Computed values

* Ag4Co3IrTe8 (R-3m), -3% biaxial strain in the (0001) plane, other dimensions held: r2SCAN+SOC computed band gap 0.0 eV
* BaV3O8 (C2/m), +2% biaxial strain in the (001) plane: PBEsol computed band gap 0.0 eV
* C10H24N2NiO6 (C2): PBEsol+DMFT computed band gap 4.3 eV
* ScPdNS (P4/mmm): mBEEF computed band gap 0.0 eV